| Crystal | Space group | System | Functional | Result |
|---|---|---|---|---|
| cubic boron nitride (BN) | F-43m | wavelength: 1550 | at 1550 nm, r2SCAN carried to HSE06's gap by Miller's rule | largest phase-matched effective d at 1550 nm 0.00 pm/V; phase-matched d²/n³ at 1550 nm 0.00 pm²/V²; powder's d at 1550 nm 1.72 pm/V; d for like polarisations at 1550 nm in the best direction 2.35 pm/V |
| orthorhombic K2SeS2 | Cmc2_1 | wavelength: 1550 | at 1550 nm, r2SCAN carried to HSE06's gap by Miller's rule | largest phase-matched effective d at 1550 nm 66.69 pm/V; phase-matched d²/n³ at 1550 nm 425.8 pm²/V²; powder's d at 1550 nm 81.59 pm/V; largest d for like polarisations at 1550 nm 133.67 pm/V |
| Li2ZnBr4 | Pmn21 | wavelength: 1550 | at 1550 nm, r2SCAN carried to HSE06's gap by Miller's rule | largest phase-matched effective d at 1550 nm 0.09 pm/V; phase-matched d²/n³ at 1550 nm 0.00 pm²/V²; powder's d at 1550 nm 0.54 pm/V; largest d for like polarisations at 1550 nm 0.97 pm/V |
| SrSn2Cl6 | P3 | wavelength: 1550 | at 1550 nm, r2SCAN carried to HSE06's gap by Miller's rule | largest phase-matched effective d at 1550 nm 2.98 pm/V; phase-matched d²/n³ at 1550 nm 1.00 pm²/V²; powder's d at 1550 nm 4.16 pm/V; d for like polarisations at 1550 nm in the best direction 5.97 pm/V |